We ran rev-vdW-DF2 with spin-orbit coupling on antiparallel bilayer PtS2 with AbC AcB stacking (at -4% biaxial strain, sites lettered from the bottom, anions in capitals) (remark: not checked against measurements) and found that its E_VBM − E_vac (top-side vacuum, k at 0.29 of Γ→K) is -5.953 eV, its layer-projected weight of the valence band maximum (VBM) on layer 1 from the bottom is 58 %, its layer-projected weight of the valence band maximum (VBM) on layer 2 from the bottom is 42 %, its conduction band edge Ec at 0.71 of the Γ–K distance from the zone center, relative to the vacuum level on the upper side is -4.908 eV, its CBM weight on layer 1 from the bottom is 30 % and its CBM weight on layer 2 from the bottom is 70 %.

We ran rev-vdW-DF2 on a stack of MoSe2, MoSe2 and WSe2 (bottom to top) in AbA CaC BcB stacking (sites lettered from the bottom, anions in capitals, strained to a common lattice) (remark: not checked against measurements) and found that its valence band edge referenced to the upper vacuum level is -5.155 eV and its CBM energy referenced to the top-surface vacuum level is -4.098 eV.

We ran rev-vdW-DF2 with spin-orbit coupling on an AbC BaC-stacked antiparallel heterobilayer of SnSe2 on ZrSe2 (sites lettered from the bottom, anions in capitals, strained to a common lattice) (remark: not checked against measurements) and found that its valence band maximum at the Γ point with respect to the top-surface vacuum level is -5.729 eV, its layer-projected weight of the valence band maximum (VBM) on layer 1 from the bottom is 97 %, its layer-projected weight of the valence band maximum (VBM) on layer 2 from the bottom is 3 %, its E_CBM at M w.r.t. the vacuum above the top surface is -5.477 eV, its CBM weight on layer 1 from the bottom is 55 % and its CBM weight on layer 2 from the bottom is 45 %.

We ran optB86b-vdW on a parallel bilayer of H-WTe2 on H-MoTe2 in AbA CaC stacking (sites lettered from the bottom, anions in capitals, strained to a common lattice) (remark: not checked against measurements) and found that its valence band edge referenced to the upper vacuum level is -4.866 eV and its CBM energy referenced to the top-surface vacuum level is -3.823 eV.

We ran optB86b-vdW on a bilayer of α-In2Se3-type Ga2Se3 (fourfold side down) in AbBcA BaAcB stacking (sites lettered from the bottom, anions in capitals) (remark: not checked against measurements; rough, as the gap is nearly or fully closed) and found that its valence band edge referenced to the upper vacuum level is -6.141 eV and its CBM energy referenced to the top-surface vacuum level is -6.080 eV.

When an antiparallel two-layer stack with the lower InSe layer on AbbA sites and the upper CdBr2 layer on CbA sites (sites lettered from the bottom, anions in capitals, strained to a common lattice) is calculated with r²SCAN+rVV10 (remark: not checked against measurements), the E_VBM − E_vac (top-side vacuum, k at 0.26 of Γ→K) is -6.164 eV, the layer-projected weight of the valence band maximum (VBM) on layer 1 from the bottom is 95 %, the layer-projected weight of the valence band maximum (VBM) on layer 2 from the bottom is 5 %, the CBM at Γ vs. vacuum (top surface) is -4.175 eV, the CBM weight on layer 1 from the bottom is 81 % and the CBM weight on layer 2 from the bottom is 19 %.

When the GaSe monolayer supported on a polar α-In2Se3-like Ga2Se3 monolayer (1×1 on 1×1 cells, the polar layer strained to fit, the polar layer's dipole away from GaSe, which lies on its sixfold side) is calculated with rev-vdW-DF2 (remark: not checked against measurements), the valence band edge referenced to the upper vacuum level is -5.825 eV and the CBM energy referenced to the top-surface vacuum level is -5.019 eV.

When a BN monolayer on a polar CuBiP2Se6 monolayer (√7×√7 on 1×1 cells, rotated by 19°, the polar layer strained to fit, the polar layer's dipole towards BN, which lies on its side with the Cu) is calculated with optB86b-vdW (remark: not checked against measurements), the valence band edge referenced to the upper vacuum level is -5.516 eV and the CBM energy referenced to the top-surface vacuum level is -4.338 eV.

When the AbA/CaC/AcA polytype of 3-layer WSe2 (sites lettered from the bottom, anions in capitals) is calculated with HSE06 on r²SCAN+rVV10 geometries (remark: not checked against measurements), the valence band maximum at the Γ point with respect to the top-surface vacuum level is -5.294 eV, the layer-projected weight of the valence band maximum (VBM) on layer 1 from the bottom is 24 %, the layer-projected weight of the valence band maximum (VBM) on layer 2 from the bottom is 57 %, the layer-projected weight of the valence band maximum (VBM) on layer 3 from the bottom is 19 %, the conduction band edge Ec at 0.53 of the Γ–K distance from the zone center, relative to the vacuum level on the upper side is -3.546 eV and the CBM weight on layer 1 from the bottom is 17 %.

We ran r²SCAN+rVV10 on a parallel-stacked SnS2 (top)/HfS2 (bottom) bilayer in the AbC BcA configuration (sites lettered from the bottom, anions in capitals, strained to a common lattice) (remark: not checked against measurements) and found that its valence band maximum at the Γ point with respect to the top-surface vacuum level is -6.795 eV, its layer-projected weight of the valence band maximum (VBM) on layer 1 from the bottom is 99 %, its layer-projected weight of the valence band maximum (VBM) on layer 2 from the bottom is 1 %, its E_CBM at M w.r.t. the vacuum above the top surface is -5.263 eV, its CBM weight on layer 1 from the bottom is 48 % and its CBM weight on layer 2 from the bottom is 52 %.

We ran r²SCAN+rVV10 on a bilayer of H-MoSTe (Te-Mo-S from the bottom) on WSe2 in AbA BcB stacking (sites lettered from the bottom, anions in capitals, strained to a common lattice) (remark: not checked against measurements) and found that its valence band maximum at the Γ point with respect to the top-surface vacuum level is -6.131 eV, its layer-projected weight of the valence band maximum (VBM) on layer 1 from the bottom is 2 %, its layer-projected weight of the valence band maximum (VBM) on layer 2 from the bottom is 98 %, its E_CBM(K) − E_vac (top side) is -5.256 eV, its CBM weight on layer 1 from the bottom is 100 % and its CBM weight on layer 2 from the bottom is 0.00 %.

When a bilayer of MoSSe (S-Mo-Se from the bottom) in AbA BcB stacking (sites lettered from the bottom, anions in capitals) is calculated with optB86b-vdW (remark: not checked against measurements), the valence band edge referenced to the upper vacuum level is -4.722 eV and the CBM energy referenced to the top-surface vacuum level is -3.791 eV.